compound  symmetry  system  observed  functional  result
YNbO4 (yttrium niobate)  No. 13  under 7.5 GPa pressure  YNbO4 (C2/c) at ambient pressure: band gap 4.1 eV  hybrid DFT (HSE06)  theoretical energy gap 5.02 eV
La4Ti2MgZnN2  No. 139  -  -  hybrid DFT (HSE06)  theoretical energy gap 0.00 eV
LaHBr2  No. 160  -  -  r²SCAN+D3(BJ)  mean atomic volume 25.6 Å³/atom
Zn2PAt  No. 122  -  -  PET-MAD-S 1.6+D3(BJ) (machine-learned potential)  c44 27.48 GPa; Hill-averaged Poisson ratio 0.308; speed of sound (longitudinal, polycrystalline) 3.480 km/s; S-wave velocity of the polycrystalline material 1.834 km/s; elastic-constant Debye temperature TD 205.9 K
Lu2SSe2  Immm  -  -  DFT (r2SCAN)  hole effective mass (harmonic mean over directions) 0.381 m_0; shear modulus (VRH average) 35.30 GPa; Young's modulus E in the Hill approximation 86.84 GPa; Hill-averaged Poisson ratio 0.230; speed of sound (longitudinal, polycrystalline) 3.822 km/s
Pb2Hg4Se3S3  No. 1  +3% (001) biaxial strain  -  PET-OMAD-S (machine-learned potential)  mean atomic volume 29.7 Å³/atom
La2Sc2AlN5  R3m  -  -  hybrid DFT (HSE06)  theoretical smallest valence-to-conduction band gap at the same k-point 1.067 eV
LiPr2O3H  Immm  -  -  DFT (r2SCAN)  largest local spin magnetic moment μ_spin 1.902 μ_B
NbAu3  P4/mmm  -  -  DFT-PBEsol  formation energy from the elements -0.14 eV/atom
Pb3ZnSTe3  No. 160  -  -  DFT (r2SCAN)  mean atomic volume 29.7 Å³/atom
Cd6STe5  No. 164  -  -  DFT-PBEsol  K0 60 GPa
GaAlN2  No. 122  +1.6% (100) biaxial strain  -  CHGNet 0.3.0+D3(BJ) (machine-learned potential)  E_strained − E_unstrained 2.660 meV per atom; mean in-plane stress σ∥ (positive = tensile) 2.229 GPa